First-principles data

[DFT (PBEsol)] NbAlMn2S6 in #146, at the lattice parameters of Cd2AlNbS6: magnetic moment = 1.00 μ_B/atom
[DFT (PBE)] MnO in R-3m, -2% biaxial strain in the (0001) plane: magnetic moment = 0.00 μ_B/atom